Calculated properties

compound	symmetry	system	functional	result
Hf2ON2	P1, #1	Nb atom occupying a Hf lattice site, 1a site, fractional coordinates 0.51, 0.0, 0.49, growth limit where the defect forms most readily	r2SCAN with HSE06 band edges	formation energy with the Fermi level at midgap 0.13 eV
IrRbCs2O4	I-4m2, #119	193Ir Mössbauer spectrum	r²SCAN	quadrupolar splitting for Ir 4.13 mm/s; EFG Vzz (Ir) 26.8 ×10²¹ V/m²; quadrupole asymmetry parameter for iridium 0.00
Ba4O3	P-43m, #215	S atom occupying an O lattice site, in the growth regime where the defect forms most readily	r2SCAN+rVV10 with HSE06 band edges	formation energy with the Fermi level at midgap 0.78 eV
Sr2GeTe2S2	P2_1/m, #11	valence-band holes	HSE06 + SOC	S (600 K, doping 1e+21 cm⁻³) 40 uV/K
Zn2Pd9V	P4/mmm, #123	-	r2SCAN + SOC	magnetic anisotropy energy density -0.024 MJ/m³; MAE -0.026 meV per magnetic atom
BiSr3As	Pmmn, #59	-	HSE06 + SOC	Seebeck coefficient Sb of the undoped material at 600 K -35 uV/K; Seebeck coefficient Sb of the undoped material at 900 K 10 uV/K
YbNaP2S6	P-1, #2	at the r2SCAN geometry	r2SCAN+U, with Yb³⁺ and U = 5 eV	computed band gap 0.3 eV
PdPt10In6	C2/m	-	r²SCAN	quadrupole asymmetry parameter for palladium 0.17
Mg2Pt2Sn	Immm	-	r²SCAN	EFG Vzz (Pt) -21.9 ×10²¹ V/m²; quadrupole asymmetry parameter for platinum 0.96
PdIrRh4	P4/mmm, #123	-	r²SCAN	EFG Vzz (Ir) 0.90 ×10²¹ V/m²; quadrupole asymmetry parameter for iridium 0.00; magnitude of e²qQ/h at the Ir site 17.8 MHz; highest ν_NQR(Ir) 8.88 MHz
Bi4AuAg3Ba2	P-4m2, #115	197Au Mössbauer spectrum	r2SCAN+rVV10	quadrupolar splitting for Au -0.25 mm/s; EFG Vzz (Au) -2.37 ×10²¹ V/m²; quadrupole asymmetry parameter for gold 0.00
IrRh3K4Se8	R-3m, #166	-	r²SCAN	EFG Vzz (Ir) 7.62 ×10²¹ V/m²; quadrupole asymmetry parameter for iridium 0.00; magnitude of e²qQ/h at the Ir site 150 MHz; highest ν_NQR(Ir) 75.2 MHz
Nb2MgO4	Pbcm, #57	-	HSE06 + SOC	a-axis electrical conductivity per relaxation time σ/τ of the undoped material at 900 K 3e-05 ×10¹⁸ per Ω m s; intrinsic σ/τ along b at 900 K 3e-05 ×10¹⁸ per Ω m s; undoped conductivity σ along lattice vector c divided by scattering time τ at 900 K 3.1e-05 ×10¹⁸ per Ω m s
Ir2RhBa8	C2/m, #12	193Ir Mössbauer spectrum	r2SCAN+rVV10	quadrupolar splitting for Ir 1.39 mm/s; EFG Vzz (Ir) 8.13 ×10²¹ V/m²; quadrupole asymmetry parameter for iridium 0.84
Bi2Ge2Se5	P-3m1, #164	valence-band holes	HSE06 + SOC	largest ratio of power factor to scattering time at 300 K with a thermopower of at least 100 μV/K in magnitude 22 ×10¹⁰ W/(m K² s)
NbIrP	P-62m	-	r²SCAN	EFG Vzz (Ir) -14.3 ×10²¹ V/m²; quadrupole asymmetry parameter for iridium 0.21